DFT results

With r2SCAN ΔSCF on r2SCAN+rVV10 geometries, we obtain for an N atom (in C8H24N4Ta; bonded to 2 C and Ta) of reacted Ta(NMe2)5 (split into C8H24N4Ta (on W) and C2H6N (on W)) on adsorbate-free W(110) (coverage 0.88 per nm²) (remark: not checked against measurements; other products may be lower) an initial-state part of the N 1s shift (relative to N bonded to 2 C and Ta in gaseous Ta(NMe2)5, the mean over its unlike such atoms, after adding the adsorbate-free surface's work function) of 1.73 eV. With PBEsol ΔSCF on HSE06 geometries, we obtain for an N atom (bonded to 3 Si at 1.76 to 1.79 Å; 1.8 Å from the defect's centre; 0.9 Å into the 4H-SiC from the interface) at a Si dangling bond (backed by two C and one N) (charge 0; spin moment 1 μB; 0.7 Å into the 4H-SiC from the interface) in a stack of nitrided SiO2 film on a 4H-SiC(11-20) substrate (remark: atoms' shifts narrowly missed their lab check; one small model of the interface) an initial-state part of the N 1s shift (relative to the same atom without the defect) of 0.07 eV and a final-state (screening) part of the N 1s shift (relative to the same atom without the defect) of -0.09 eV. With r2SCAN ΔSCF on r2SCAN+rVV10 geometries, we obtain for an N atom (in C9H17HfN2; bonded to 2 C and Hf) of reacted HfCp(NMe2)3 (split into C9H17HfN2 (on Mo and O) and C2H6N (on Mo)) on Mo(110), with half a layer of O in threefold hollows (2×1) (coverage 0.89 per nm²) (remark: not checked against measurements; other products may be lower) an initial-state part of the N 1s shift (relative to N bonded to 2 C and Hf in gaseous HfCp(NMe2)3, after adding the adsorbate-free surface's work function) of 1.62 eV. Calculations on an N atom (bonded to 3 C and Al) of intact adsorbed AlH3(NMe3) on bare NiAl (110) substrate (coverage 1.08 per nm²) with r2SCAN ΔSCF on r2SCAN+rVV10 geometries (remark: not checked against measurements) yield an initial-state part of the N 1s shift (relative to N bonded to 3 C and Al in gaseous AlH3(NMe3), after adding the adsorbate-free surface's work function) of 1.49 eV. Calculations on an N atom (bonded to 3 C, and to Ti of the surface) of intact adsorbed NEt3 on bare TiN(100) (coverage 0.86 per nm²) with r2SCAN ΔSCF on r2SCAN+rVV10 geometries (remark: its lab check passed, but had no case like this) yield an initial-state part of the N 1s shift (relative to the substrate's own line) of 2.00 eV. Calculations on an N atom (bonded to 2 C and Hf) of intact adsorbed HfCp(NMe2)3 on bare RuAl (110) substrate (coverage 1.00 per nm²) with r2SCAN ΔSCF on r2SCAN+rVV10 geometries (remark: not checked against measurements; partly dissociated, with a bond stretched by over 18%; at best metastable, as a reacted form is lower) yield an initial-state part of the N 1s shift (relative to N bonded to 2 C and Hf in gaseous HfCp(NMe2)3, after adding the adsorbate-free surface's work function) of 1.38 eV. Calculations on an N atom (bonded to 2 C, and to Ga of the surface) of intact adsorbed pyridine on bare GaAs (110) substrate (coverage 0.74 per nm²) with r2SCAN ΔSCF on r2SCAN+rVV10 geometries (remark: not checked against measurements) yield an initial-state part of the N 1s shift (relative to N bonded to 2 C in gaseous pyridine) of 2.66 eV. With r2SCAN ΔSCF on r2SCAN+rVV10 geometries, we obtain for an N atom (in N2, which has no bond to the surface; bonded to N; accepting an H bond from O; one of 2 alike) of reacted N2O (split into N2 (with no bond to the surface) and OH (with H from the slab, on Si)) on 4H-SiC(0001), with one H on each top Si atom (coverage 1.02 per nm²) (remark: not checked against measurements; other products may be lower) an initial-state part of the N 1s shift (relative to N bonded to N in gaseous N2O) of 0.86 eV. Calculations on an N atom (bonded to 3 Si at 1.74 to 1.82 Å; 1.8 Å from the defect's centre; 1.8 Å into the amorphous Si3N4 from the interface at the N face (000-1) of Al0.25Ga0.75N) at a Si dangling bond (backed by three N) (charge 0; spin moment 1 μB; 1.0 Å into the amorphous Si3N4 from the interface at the N face (000-1) of Al0.25Ga0.75N) in a stack of Al0.25Ga0.75N/Si3N4 heterostructure formed on the polar surfaces of Al0.25Ga0.75N with PBEsol ΔSCF on HSE06 geometries (remark: atoms' shifts narrowly missed their lab check; one small model of the interface) yield an initial-state part of the N 1s shift (relative to the same atom without the defect) of 0.06 eV and a final-state (screening) part of the N 1s shift (relative to the same atom without the defect) of -0.13 eV. Calculations on an N atom (in C8H25N4Ti, which has no bond to the surface; bonded to H, 2 C and Ti) of reacted Ti(NMe2)4 (turned into C8H25N4Ti (with H from the slab, with no bond to the surface)) on Ru(0001) fully covered with fcc-site H (coverage 0.99 per nm²) with r2SCAN ΔSCF on r2SCAN+rVV10 geometries (remark: not checked against measurements; other products may be lower) yield an initial-state part of the N 1s shift (relative to N bonded to 2 C and Ti in gaseous Ti(NMe2)4, after adding the adsorbate-free surface's work function) of 4.21 eV. Calculations on an N atom (bonded to 2 C, and to Si of the surface) of intact adsorbed pyridine on amorphous Si3N4 with areal densities of 4.3 × 10¹⁴ NH2/cm² and 4.3 × 10¹⁴ NH/cm² (coverage 0.86 per nm²) with r2SCAN ΔSCF on r2SCAN+rVV10 geometries (remark: its lab check passed, but had no case like this; one small patch, and a learned potential made the glass; the surface is metastable, as it has a lower form) yield an initial-state part of the N 1s shift (relative to the substrate's own line) of 2.87 eV. With r2SCAN ΔSCF on r2SCAN+rVV10 geometries, we obtain for an N atom (bonded to 2 C and Ti) of intact adsorbed Ti(NMe2)4 on adsorbate-free Ir(111) (coverage 0.98 per nm²) (remark: not checked against measurements) an initial-state part of the N 1s shift (relative to N bonded to 2 C and Ti in gaseous Ti(NMe2)4, after adding the adsorbate-free surface's work function) of 2.21 eV.